DFT results

HLE16 predicts that K2CdSnI6 [R3] has an effective mass of electrons of 0.41 m₀.
r2SCAN meta-GGA gives MgGaBSe2STe [P1] (remark: doubtful) an effective mass of electrons of 0.26 m₀.
r2SCAN+D4 predicts that C7H6N4O [P-1] (remark: doubtful) has an effective mass of electrons of 5.59 m₀.
r2SCAN meta-GGA gives BaCaHgP2 [P1] (ordered P1 structure with 64% unlike-atom pairs) an effective mass of electrons of 0.19 m₀.
N12 predicts that C9H4Cl3IO [P-1] (at a pressure of 3 GPa) has an effective mass of electrons of 2.08 m₀.
DFT-LDA predicts that C3H12GaN [R3m] has an effective mass of electrons of 2.23 m₀.
WC gives YSc3O6 [R-3] an effective mass of electrons of 1.40 m₀.
GFN1-xTB (tight binding) gives tungsten diselenide (WSe2) [P-6m2] ([11-20]–[1-100] shear strain: +5.4%) (remark: doubtful) an effective mass of electrons of 0.67 m₀.
HSE06+D3 gives α-CF4 [C2/c] (at 3 GPa) an effective mass of electrons of 0.64 m₀.
HSE06 hybrid DFT predicts that TlVF8 [Amm2] (under uniaxial strain of +2% in the [001] direction) has an effective mass of electrons of 0.55 m₀.
r2SCAN meta-GGA gives Ga2BP2As [I-4m2] an effective mass of electrons of 0.33 m₀.
rev-vdW-DF2 gives C18H12P4 [P-1] (at a pressure of 3 GPa) an effective mass of electrons of 0.48 m₀.
DFT-LDA gives SiSSe [P21/c] an effective mass of electrons of 0.70 m₀.
AK13 predicts that C4H5N2O3P [P21/c] (at 1 GPa) has an effective mass of electrons of 4.70 m₀.
HSE06 hybrid DFT gives K2NiF4-type calcium orthogermanate [I4/mmm] (biaxially strained by +1.5% in the (001) plane) an effective mass of electrons of 0.41 m₀.
HSE06 hybrid DFT predicts that BaBe2ZnB2O6F2 [P-3] (at a pressure of 4 GPa) has an effective mass of electrons of 0.59 m₀.